| compound | system | method | remark | energy change from the stoichiometric interface (relative to N2 at 0 K, uncorrected) [eV per N removed] |
|---|---|---|---|---|
| Pt(111)/wz-Al0.67Sc0.33N(0001)/Pt(111) heterostructure under short-circuit conditions | 8 cation planes thick, ordered alloy with zigzag chains of the rarer cation, fcc Pt strained to fit the film, abrupt single-domain model, with 1/3 N removed for each outermost cation at its top interface, polarized away from the top interface | spin-polarized r²SCAN+rVV10 on geometries relaxed without spin | not checked against measurements; includes any change in the interface's reconstruction | 1.31 |
| short-circuited TiN(111)/Al0.67Sc0.33N(0001)/TiN(111) capacitor with a wurtzite film and Ti-terminated electrodes | 8 cation planes thick, ordered alloy with zigzag chains of the rarer cation, rock-salt TiN strained to fit the film, abrupt single-domain model, with 1/3 N removed for each outermost cation at its top interface, polarized away from the top interface | RPBE on r²SCAN+rVV10 geometries | not checked against measurements; the electrode is strained by up to 5.6%; includes any change in the interface's reconstruction | 2.44 |